First-principles data

1. RuW3CN3 (Amm2): PBEsol (remark: without LO-TO splitting) highest zone-center phonon frequency 670 cm⁻¹